DFT results

Task: estimate the PBEsol result for Ag2Cu2TiSe4 (I-42m).
Answer: lowest ω_opt(Γ) (< 0 if imaginary) 45.82 cm-1, mean high-frequency relative permittivity 9.565 and directionally averaged long-wavelength refractive index 3.093

Task: estimate the LDA result for CaSrNI (P-3m1) (remark: doubtful).
Answer: hole effective mass (harmonic mean over directions) 3.956 m_0

Task: estimate the r2SCAN result for intermetallic Nb4Mn (I4/m) (under biaxial strain of +3% in the (001) plane, other dimensions fixed).
Answer: lowest ω_opt(Γ) (< 0 if imaginary) 141.0 cm-1

Task: estimate the BEEF-vdW result for intermetallic RhRuAl2 (Fm-3m).
Answer: lowest ω_opt(Γ) (< 0 if imaginary) 210.6 cm-1

Q: What does r2SCAN give for intermetallic RhPt2Cu (Pmmm)?
A: The formation energy from the elements is -0.1 eV/atom.

Q: What does PBEsol give for Ca8N2Bi2TeSe (Amm2) (remark: without LO-TO splitting)?
A: The highest Γ-point phonon frequency is 457 cm-1.

Task: estimate the PET-OMat-S (machine-learned potential) result for the barium calcium molybdenum oxide BaCaMo4O8 (Amm2) (+3.6% [001] uniaxial strain, lateral dimensions fixed) (remark: doubtful: it relaxed to a cell whose proportions differ from the given one's by over 8%).
Answer: lowest ω_opt(Γ) (< 0 if imaginary) 63.50 cm-1

Q: What does LDA give for CaPdAlSi2 (I-4m2)?
A: The electronic density of states near the Fermi level (within about 0.2 eV) is 0.224 states/eV per atom.

Task: estimate the LDA result for body-centered cubic tantalum (-1% equibiaxial strain in (111)).
Answer: ρ0λ within the basal plane 4.153 10⁻¹⁶ Ω m², ρλ along the c-axis 4.080 10⁻¹⁶ Ω m², energy difference ΔE with respect to the unstrained lattice 2.755 meV per atom and direction-averaged in-plane stress σip (positive for tension) -2.925 GPa

Task: estimate the PBEsol result for triclinic CaGe2O5.
Answer: formation energy from the elements -2.2 eV/atom

Q: What does HSE06 give for HfPd5Zn (P4/mmm) (remark: without LO-TO splitting)?
A: The highest Γ-point phonon frequency is 237 cm-1.

Q: What does rVV10 give for V3Mo3Sb2 (R32)?
A: The V/N is 16 Å³/atom.

Q: What does HSE06 give for the tantalum niobium carbide TaNbC (Fmmm)?
A: The lowest ω_opt(Γ) (< 0 if imaginary) is 130.0 cm-1.

Task: estimate the r2SCAN result for the strontium palladium manganese germanide SrPdMnGe2 (F222).
Answer: electronic density of states near the Fermi level (within about 0.4 eV) 0.416 states/eV per atom, near-EF spin polarization 20.06 % and max. atomic spin moment ms 3.875 Bohr magnetons

Q: What does vdW-DF-cx give for KHBr2 (R-3m) (remark: without LO-TO splitting)?
A: The highest Γ-point phonon frequency is 1079 cm-1.

Q: What does r2SCAN give for the barium calcium zinc phosphide BaCaZnP2 (Cmc2_1)?
A: The calculated direct gap Eg,dir is 1.023 eV.

Q: What does RPA@r2SCAN give for yttrium niobate (Cmmm)?
A: The formation energy from the elements is -3.2 eV/atom.

Task: estimate the r2SCAN result for Mg2CaSb2O8 (P-3).
Answer: density 3.651 g/cm^3, nearest-neighbor distance averaged over all atoms 1.909 Å, lattice constant a 5.593 Å, unit-cell parameter c 7.727 Å and ⟨dNN⟩ (Sb site, 4-fold coordination) 1.875 Å

Task: estimate the vdW-DF2 result for MnCoZn4 (P4/mmm) (-3% uniaxial strain along [100], other dimensions held).
Answer: net magnetization 0.4 μB per atom

Task: estimate the r2SCAN result for intermetallic Ta3Rh5 (Amm2) (same cell size and shape as Mo3Rh5).
Answer: electron-phonon coupling strength λ 0.789 and electron mean free path at 300 K 3.405 nm

Task: estimate the N12 result for La2AsS (P4/mmm).
Answer: formation energy from the elements -1.8 eV/atom

Q: What does HISS give for intermetallic MgRuIrSn (Imm2)?
A: The calculated energy band gap is 0.0 eV.

Task: estimate the PET-MAD-S 1.6+D3(BJ) (machine-learned potential) result for Sb4S3SeTe2 (R3m) (shear strain of +5.4% between the [11-20] and [1-100] directions).
Answer: lowest ω_opt(Γ) (< 0 if imaginary) 14.82 cm-1

Q: What does HSE06 give for the strontium zirconium aluminum oxide Sr2ZrAlO6 (Fm-3m) (same cell size and shape as Sr2TiAlO6)?
A: The electronic density of states near the Fermi level (within about 0.2 eV) is 0.347 states/eV per atom.

Task: estimate the TM result for intermetallic NiIn2 (Fm-3m).
Answer: electronic density of states near the Fermi level (within about 0.2 eV) 0.439 states/eV per atom and Fermi-surface average of vF 9.783 10⁵ m/s

Task: estimate the optB88-vdW result for PdSiS3 (C2/m).
Answer: formation energy from the elements -0.7 eV/atom

Q: What does PBEsol+SOC give for the manganese cadmium telluride MnCdTe2 (P-4m2)?
A: The net magnetization is 1.2 μB per atom.

Task: estimate the PBEsol result for Al2PAs (P-4m2) (at p = 2 GPa) (remark: doubtful).
Answer: mean high-frequency relative permittivity 8.871 and directionally averaged long-wavelength refractive index 2.978

Task: estimate the PET-MAD-S 1.6 (machine-learned potential) result for Ag2HgSnS3Se (Cm) (-1% uniaxial strain along [010]) (remark: without LO-TO splitting).
Answer: highest Γ-point phonon frequency 323 cm-1

Q: What does HSE06 give for the tin molybdenum sulfide SnMoS4 (Cm) (under biaxial strain of +4.5% in the (100) plane, other dimensions fixed)?
A: The electronic density of states near the Fermi level (within about 0.2 eV) is 0.256 states/eV per atom.

Task: estimate the PET-OMat-S (machine-learned potential) result for intermetallic CoNiCuGa2 (P3m1).
Answer: lowest ω_opt(Γ) (< 0 if imaginary) 95.22 cm-1

Task: estimate the rev-vdW-DF2 result for GeSiC2 (P-6m2).
Answer: V/N 15 Å³/atom